Computed values

vacancy on the Si site near the SiO2-on-4H-SiC(1-100) interface, 3.7 Å into the 4H-SiC from interface 1, at a site bonded to 4 C / hybrid DFT (HSE06) (remark: one site in one model; this method missed its lab check) / isotropic C-13 hyperfine coupling of the atom with the most spin (charge state -2) 69.4 MHz
C on O's site with added H near the interface of amorphous SiO2 on amorphous InGaZnO4, 1.7 Å into the amorphous InGaZnO4 from interface 1 / hybrid DFT (HSE06) (remark: one site in one model; this method missed its lab check) / isotropic C-13 hyperfine coupling of the atom with the most spin (charge state +2) 71.0 MHz
vacancy on the Si site near the Al2O3-on-4H-SiC(0001) interface, 4.0 Å into the 4H-SiC from interface 2, the C face, (000-1), of 4H-SiC against Al2O3, at a site bonded to 4 C / hybrid DFT (HSE06) (remark: one site in one model; the defect moves or rebonds away from this site; involves a charge that breaks a bond of the interface's own; this method missed its lab check) / isotropic C-13 hyperfine coupling of the atom with the most spin (charge state -3) 127.3 MHz